With r2SCAN+rVV10, we obtain for KF3 (I4/mcm, no. 140) an E_form of -1.59 eV/atom.
Calculations on HfTa15O35 (P1, no. 1) (wavelength: 633, thickness: 10) with r2SCAN, from the optical spectrum yield an ωp,intra of 3.60 eV.
Calculations on HoAgSb2 (P4/nmm) with PBEsol yield a lowest plasma frequency ωp along any direction of 2.95 eV, an intraband plasma frequency maximised over crystal directions of 5.68 eV, an rms Fermi velocity of 8.70 10⁵ m/s, a ρλ of 19.6 10⁻¹⁶ Ω m², a minimum ρλ over the transport axes of 15.5 10⁻¹⁶ Ω m² and a (ρλ)_max (worst axis) of 41.1 10⁻¹⁶ Ω m².
Calculations on KNbO2F2 (P21/m, no. 11) with r2SCAN+rVV10 yield a total magnetic moment per atom of 0.00 μB per atom.
Calculations on ZrOsP (Pnma, no. 62) with r2SCAN yield a total solar absorptance of a smooth, flat surface of 50 %, a quasi-static Q_LSPR (−ε1/ε2) at 450 nm of 0.00, a reflectivity R(λ = 450 nm) of 49 % and an absolute reflectance anisotropy between polarizations at 450 nm of 2 points.
With PBEsol, we obtain for CaMgPd2 (Fm-3m, no. 225) an E_form of -0.59 eV/atom.
Calculations on Si15C17 (I-43m, no. 217) with r2SCAN yield an E_form of -0.18 eV/atom.
With DD-RSH-CAM, we obtain for lithium hydride (P63/mmc, no. 194) a theoretical VBM–CBM gap of 4.10 eV.
With r2SCAN, we obtain for CaAg5P (I4/mmm, no. 139) a room-temperature resistivity of 25.2 micro-ohm cm.
With r2SCAN, we obtain for inverse spinel Mg2TiO4 (Imma) a mass density of 3.56 g/cm3, a signed distance to the hull of all other phases (positive above) of 26 meV per atom and an atomisation energy per atom of 5.92 eV/atom. Experimentally, Mg2TiO4 (Fd-3m) has a density of 3.52 g/cm³ (single crystal, synthetic octahedral crystals, specific gravity).
Calculations on RbAg2CuTe2 (C2/m, no. 12) with r2SCAN+rVV10 yield a volume per atom of 26.6 A^3/atom.
With r2SCAN+rVV10, we obtain for Ag2ZnTeI2 (Pmn21, no. 31) an E_form of -0.34 eV/atom.